[r2SCAN+rVV10] (130)-oriented Cu1 Sc1 Sr1 Te3 surface (space group #63): surface energy γ = 0.53 J/m2
[r²SCAN] Co4 Mg1 Tb1 (space group #216): enthalpy of formation = -0.08 eV/atom
[r2SCAN+rVV10] As3 S1 Sc4 (space group #65): ρ_calc = 4.62 g/cm3, energy relative to the most stable decomposition products = 3 meV/atom, cohesive energy per atom = 5.41 eV/atom, DOS at the Fermi level = 0.23 per eV per atom
[r²SCAN] (010)-oriented Cs1 Ga1 Te2 surface (space group #15) (remark: on (010), C next to Ga, H to Te): dissociation barrier of adsorbed CH4 (r2SCAN) = 3.06 eV, Ea(CH4(g) dissociative adsorption, r2SCAN) = 2.981 eV, ETS for CH4 dissociation in r2SCAN = 2.98 eV